Calculated properties

| crystal | space group | system | theory | remark | surface formation energy [J/m²] | experiment |
|---|---|---|---|---|---|---|
| ZnRh₂Y₂(010) | Immm | film thickness 8.7 Å | hybrid DFT (HSE06) | doubtful: it includes the strain energy of another functional's geometry | 1.45 | - |
| CoFe₄Mn(11-20) | P3m1 | film thickness 3.6 Å | MEAM (force field) | - | 2.23 | - |
| Pt(311) | - | film thickness 7.1 Å | r²SCAN+SOC | doubtful: it includes the strain energy of another functional's geometry | 2.02 | Pt (Fm-3m): mean surface energy 2.28 J/m² (at the melting point) |
| VMo3 | Fm-3m | (110) surface, 8.7 Å film | DFT (r2SCAN) | - | 3.03 | - |
| MgTiTa | P4/nmm | (110) surface, 4.6 Å film | EAM (force field) | - | 1.17 | - |
| Al₂Pt₃La(110) | Cmcm | film thickness 6.3 Å | DFT-PBEsol | - | 1.63 | - |
| PtK₂H₄(100) | P4₂/mnm | film thickness 8.3 Å | DFT (r2SCAN) | - | 0.25 | - |
| Ru₃V(111) | Pm-3m | film thickness 6.5 Å | DFT (r2SCAN) | - | 2.50 | - |
| SnInAu₂(100) | Pmmn | film thickness 8.5 Å | r²SCAN+SOC | doubtful: it includes the strain energy of another functional's geometry | 0.79 | - |
| HfCu4Zn4 | I4/mmm | (100) surface, 8.4 Å film | PET-OMat-S (machine-learned potential) | - | 1.34 | - |
| RhZrMg₂(100) | I4/mmm | film thickness 10.7 Å | DFT (LDA) | doubtful: it includes the strain energy of another functional's geometry | 1.52 | - |
| GeSiC2 | Ama2 | (100) surface, 13.2 Å film | rMS-RPBEl | doubtful: it includes the strain energy of another functional's geometry | -0.29 | - |
| Y6C2N | C2/m | (010) surface, 7.1 Å film | hybrid DFT (HSE06) | doubtful: it includes the strain energy of another functional's geometry | 1.36 | - |
| UOS(100) | P4/nmm | film thickness 9.4 Å | DFT-PBEsol | - | 1.03 | - |
| CaSrGe(10-10) | P-62m | film thickness 6.9 Å | r²SCAN+D3(BJ) | - | 0.86 | - |
| Co3B | Pnma | (100) surface, 10.2 Å film | r²SCAN+rVV10 | doubtful: it includes the strain energy of another functional's geometry | 3.23 | - |
| Al₂NiRu₂Nb(010) | Amm2 | film thickness 6.3 Å | PET-OMat-S (machine-learned potential) | - | 1.99 | - |
| YCo2Ga2 | I4/mmm | (100) surface, 4.0 Å film | DFT-PBEsol | - | 1.65 | - |
| NiCo₂B(100) | I-4 | film thickness 8.4 Å | PET-OMat-S (machine-learned potential) | - | 2.64 | - |
| RbSb₂(110) | C2/m | film thickness 8.0 Å | MACE-MPA-0 (machine-learned potential) | - | 0.32 | - |
| IrRbTe₂(11-20) | R-3m | film thickness 10.3 Å | DFT (r2SCAN) | - | 0.56 | - |
| In₃AuCa₃Ge₂(10-10) | P-62m | film thickness 12.7 Å | hybrid DFT (HSE06) | doubtful: it includes the strain energy of another functional's geometry | 0.83 | - |
| Pd₅MnMg₄(110) | P4/mmm | film thickness 4.3 Å | DFT (r2SCAN) | not the ground state | 1.27 | - |
| Ag4Sn | I4/m | (110) surface, 9.2 Å film | PET-MAD-S 1.6 (machine-learned potential) | - | 0.99 | - |
| PdRh₃(110) | P4/mmm | film thickness 5.7 Å | PET-OMat-S (machine-learned potential) | - | 2.16 | - |
| LaCaS₂(110) | P4/mmm | film thickness 17.2 Å | optB88-vdW | doubtful: it includes the strain energy of another functional's geometry | 0.72 | - |
| PtLaGe₂(001) | Cmcm | film thickness 8.8 Å | DFT-PBEsol | - | 1.10 | - |
| NiPtCo₄(110) | Pmm2 | film thickness 8.2 Å | MACE-MPA-0 (machine-learned potential) | - | 1.94 | - |
| AuInAs₂(010) | C2/m | film thickness 7.4 Å | rMS-RPBEl | doubtful: it includes the strain energy of another functional's geometry | 0.56 | - |
| Ba₂SeH₂(10-11) | P-3m1 | film thickness 13.9 Å | DFT (r2SCAN) | - | 0.70 | - |
| Sn₂SrGe₂(10-11) | P-3m1 | film thickness 10.6 Å | hybrid DFT (HSE06) | doubtful: it includes the strain energy of another functional's geometry | 0.44 | - |
| Al₅NiCo₄(110) | P4/mmm | film thickness 6.0 Å | MEAM (force field) | - | 1.63 | - |